formula  space group  system  functional  remark  result
cubic Si  Fd-3m  Pb substituting for Si at an undissociated screw dislocation, Burgers vector 1/2⟨110⟩, line along ⟨110⟩, core structure: glide set, reconstructed with a double period, one defect per 15.4 Å of line  dielectric-dependent r2SCAN hybrid on r2SCAN geometries  the same calculation in r2SCAN missed its lab check  binding energy to the dislocation in charge state 0 (positive = attractive) 0.41 eV
cubic SiC  F-43m  interstitial H at the core of the 90° Shockley partial dislocation with C core atoms, Burgers vector 1/6⟨112⟩, line along ⟨110⟩, glide plane (111), core structure: glide set, with the double-period reconstruction, one defect per 12.3 Å of line  dielectric-dependent r2SCAN hybrid on r2SCAN geometries  the same calculation in r2SCAN missed its lab check in Si  defect–dislocation binding energy at midgap EF, q = 0 at the core and q = +1 in the bulk, positive for attraction 1.62 eV